When Cr2 Ho1 Si2 (I4/mmm) is calculated with DFT (r2SCAN), the interband ε_2 at 3 eV is 18 and the interband ε_2 at 5 eV is 7.3.

When Ag2 Pd9 Zr1 (P4/mmm) is calculated with DFT (r2SCAN) (remark: metallic, and in good metals electrons carry most of the heat), the K/G is 3.13, the longitudinal wave velocity is 4.58 km/s, the transverse wave speed c_T is 2.17 km/s, the Debye-averaged speed of sound is 2.44 km/s, the Debye temperature θ_D is 290 K and the theoretical minimum κ_L is 0.79 W/(m·K).

We ran DFT (r2SCAN) on Ru1 Si3 Sr1 (I4mm) and found that its interband ε_2 at 0.5 eV is 111, its interband ε_2 at 0.75 eV is 65, its interband ε_2 at 1 eV is 31, its interband ε_2 at 1.25 eV is 28, its interband ε_2 at 1.5 eV is 33 and its interband ε_2 at 2 eV is 15.

When Fe1 Nb2 Pt1 Sn2 (I-42d) is calculated with hybrid DFT (HSE06), the calculated direct band gap is 1.25 eV, the calculated band gap with SOC is 1.08 eV and the calculated lowest direct energy gap with spin–orbit effects is 1.23 eV.

When Cu1 Nb2 Pt9 (P4/mmm) is calculated with DFT (r2SCAN), the number of electrons in occupied 4d states per Nb atom is 4.0, the normalized first moment of the occupied Nb 4d projected density of states about E_F is -4.02 eV, the number of electrons in occupied 5d states per Pt atom is 8.9, the normalized first moment of the occupied Pt 5d projected density of states about E_F is -3.84 eV, the number of electrons in occupied 3d states per Cu atom is 9.8 and the normalized first moment of the occupied Cu 3d projected density of states about E_F is -1.93 eV.

We ran r2SCAN+rVV10 shifted to the HSE06 gap on As1 Nb2 S10 (P21212) and found that its calculated energy difference ΔE (absorption onset minus band gap) is 0.28 eV, its E_onset (direct absorption, α = 10/μm) is 3.27 eV, its linear absorption coefficient (direct transitions, 589 nm) is 1.2 per μm and its ideal solar cell efficiency η (thickness L = 0.5 μm, direct absorption) is 17.6 %.

When Mg2Ag5Au (Pbam) is calculated with DFT (r2SCAN), the Ag 4d partial density of states at the Fermi level per eV per Ag atom is 0.042 and the Au 5d partial density of states at the Fermi level per eV per Au atom is 0.064.

We ran r2SCAN+U on Cu2 F2 Na2 O7 P2 (C2/c) and found that its largest spin magnetic moment in an atom-centered sphere is 0.76 μB and its E(best non-AM order) − E(best AM order) is -0.4 meV per magnetic atom.